Calculated properties

[ωB97M-V//ωB97X-D3(BJ)] gaseous Zr(OMe)4(NCMe), name: (acetonitrile)tetramethoxozirconium: weight of the added electron's orbital outside the occupied free-atom shells after rearrangement of the anion = 7 %, √⟨r²⟩ for the orbital holding the added electron in the rearranged anion = 1.9 Å